Within LDA, As on the P site (6-fold site) in Cr1 P1 Ti1 (space group #189) (16.7% As-doped) is found to have a mean density of states in a window of roughly ±0.4 eV centred on EF of 0.600 states/eV per atom.
Within r2SCAN, the (100) surface of HfZrN (space group Cmmm) (7.5 Å film) is found to have a work function of 3.57 eV.
When Fe (Im-3m) is measured, the work function is 4.4 eV ((001) face, approximate value). Within PBE, a (001) slab of iron (space group #225) (18.7-Å-thick slab) (remark: doubtful) is found to have a work function of 4.54 eV.
A (001) film of YN (about 15 Å thick) was studied in LDA, where its ionization energy equals 3.55 eV.
Within PW91, Ge2 Ir2 Pd1 Pt1 Si2 (space group #6) is found to have a volume of 15.7 Å3/atom.
Experiment gives GeO2 (phase not stated) a formation enthalpy of -138.7 kcal/mol (crystalline). germania (space group #181) was studied in PBE, where its formation energy per atom equals -1.56 eV per atom.
Within PBE, a (0001) slab of tellurium-I (9.9-Å-thick slab) is found to have a mean distance to the closest neighbouring atom of 2.801 Å, a film thickness measured between the outermost atomic centers of 7.121 Å and a minimum interatomic distance of 2.714 Å.
Within optB88-vdW, In on the Ta site in 1T-tantalum diselenide (-3% biaxial strain in the (0001) plane, 1/9 doping) (remark: doubtful: it includes the strain energy of another functional's geometry) is found to have a substitution energy of 3.22 eV.